Computed values

At the r2SCAN level, Pd₂Y₃La (#26) shows a mean Bader basin volume (La) of 26.6 Å³, a mean Bader basin volume (Y) of 19.0 Å³ and a mean Bader basin volume (Pd) of 37.6 Å³.
According to r2SCAN, AlNiPt₂ (#139) has a magnetisation of 0.21 T and a spin polarisation at Fermi level of -56 %.
According to r2SCAN+rVV10, LaBrCl (#63) has a nearest neighbours (La–Cl) of 3.01 Å and a nearest neighbours (La–Br) of 3.13 Å.
According to r2SCAN, ZnRaOS (#63) has a mean Bader basin volume (Ra) of 27.5 Å³, a mean Bader basin volume (Zn) of 11.8 Å³, a mean Bader basin volume (O) of 14.7 Å³ and a mean Bader basin volume (S) of 28.9 Å³.
At the r2SCAN+rVV10 level, RhKRbCl₆ (#149) shows an energy of formation of -1.39 eV per atom.
According to r2SCAN, RuCdF₆ (#148) has an electron mass (in the ab plane) of 9.7 m_e and an electron mass (along c) of 12 m_e.
According to r2SCAN+U, Ni₄B₂S₆O₂₅ (#147) has a volume of 11.0 Å³ per atom.
At the r2SCAN+rVV10 level, Sc₄CaSb₅ (#71) shows a colour CIELAB (L*) of 70, a colour CIELAB (a*) of 0.00, a colour CIELAB (b*) of -2 and a colour CIELAB (C*) of 2.
According to r2SCAN, InZnTi₂ (#123) has a volume of 17.4 Å³ per atom.
At the r2SCAN level, Mo₂TiSr₃O₉ (#5) shows a mean spins with what they induce (Mo) of 1.49 μB.
At the r2SCAN+rVV10 level, C2O3F6 (P-1) shows a mean Bader charge (C) of 2.51 e, a mean Bader charge (O) of -0.35 e and a mean Bader charge (F) of -0.66 e.
At the r2SCAN+rVV10 level, CuCs₂I₃ (#15) shows a nearest neighbours (Cu–I) of 2.52 Å and a nearest neighbours (Cs–I) of 3.77 Å.